ZrRuCoGa (F-43m); DFT-r2SCAN; DOS within ~0.4 eV of E_F 0.212 states/eV per atom
Pt3RuZr2Si4 (P-4m2), point defect Sc_Zr, 1 in 8; DFT-r2SCAN; DOS within ~0.4 eV of E_F 0.345 states/eV per atom
InPd6Sb (P4/mmm); HISS; DOS within ~0.4 eV of E_F 0.209 states/eV per atom
AlGaNbTi (Pmmm), point defect Ge_Ga, 1 in 8; r2SCAN+SOC; DOS within ~0.4 eV of E_F 0.510 states/eV per atom
TiMoMn4 (F-43m), neutral Ti-on-Mo antisite, 24-atom cell; HISS; DOS within ~0.4 eV of E_F 0.714 states/eV per atom
BaPtZn (P63/mmc), neutral Pt vacancy, 24-atom cell; DFT-PBEsol; DOS within ~0.4 eV of E_F 0.463 states/eV per atom
ordered Cs0.5K0.5HfTe2 (Pm); TPSS; DOS within ~0.4 eV of E_F 0.487 states/eV per atom
ZrVCN (R-3m), point defect Zr_V[0], 32-atom cell; DFT-HSE06; DOS within ~0.4 eV of E_F 0.287 states/eV per atom
AlAu5Mg4 (P4/mmm), point defect Vac_Au[0] (site 1 of 3), 40-atom cell; DFT-PBEsol (remark: doubtful); DOS within ~0.4 eV of E_F 0.263 states/eV per atom
GaZn2NiIr2Zr3 (Cm); OFR2; DOS within ~0.4 eV of E_F 0.632 states/eV per atom
W2Ta3N5 (Amm2); optB88-vdW; DOS within ~0.4 eV of E_F 0.356 states/eV per atom
TaTi2B6 (P-31m), point defect Ta_Ti[0], 54-atom cell; optB88-vdW; DOS within ~0.4 eV of E_F 0.234 states/eV per atom
Mo5Ge3 (C2/c), point defect Re_Mo (6-fold site), 1 in 20; DFT-PBEsol; DOS within ~0.4 eV of E_F 0.712 states/eV per atom
Pt2NiCu3 (I41/amd); DFT-HSE06; DOS within ~0.4 eV of E_F 0.451 states/eV per atom
In2BPAs2 (Imm2), point defect P_i[0], 30-atom cell; r2SCAN+SOC; DOS within ~0.4 eV of E_F 0.102 states/eV per atom
B2 RhAl (Pm-3m); AM05; DOS within ~0.4 eV of E_F 0.334 states/eV per atom
Y8Ge5Te (I-4), Ni substituting for Ge (site 1 of 2), 1 in 10; HSE12; DOS within ~0.4 eV of E_F 0.434 states/eV per atom
ZnPtSrBa (R3m), point defect Ca_Sr, 1 in 7; DFT-PBEsol; DOS within ~0.4 eV of E_F 0.723 states/eV per atom
La3Ru (Pnma); optPBE-vdW; DOS within ~0.4 eV of E_F 1.173 states/eV per atom
Au8Al (C2/m), neutral C interstitial, 27-atom cell; DFT-PBEsol; DOS within ~0.4 eV of E_F 0.314 states/eV per atom
Zn5Sr (P6/mmm), point defect Cu_Zn (6-fold site), 1 in 30; DFT-PBEsol; DOS within ~0.4 eV of E_F 0.393 states/eV per atom
Sc2BaS3 (P-3m1), point defect In_Sc, 1 in 8; DFT-r2SCAN; DOS within ~0.4 eV of E_F 0.428 states/eV per atom
Sc2Rh5P2 (P4/mmm), neutral Sc interstitial, 36-atom cell; DFT-HSE06; DOS within ~0.4 eV of E_F 0.334 states/eV per atom
GaCo6Nb4Ge (P-6m2); SG4; DOS within ~0.4 eV of E_F 1.244 states/eV per atom